Calculated properties

| Crystal | Case | Functional | Remark | Gibbs energy barrier at 25 °C (largest rise from the reactants or any minimum reached first) [kJ/mol] | Log10 of the Eyring rate per bond in s⁻¹ (25 °C, 1 mol/L of etchant) |
|---|---|---|---|---|---|
| Si–Ge oxidation by H2O2(aq) in SiGe modeled as the SiH2(GeH3)-GeH3 cluster | extra explicit H2O: 6, etchant: 1 mol/L, reaction type: multistep oxidation | LC-ωPBE-D3(BJ)/SMD//B3LYP-D4 | this method missed its lab check; ωB97M-V's barriers for Ge and SiGe are far above those from measured etch rates | 144.2 | -12.5 |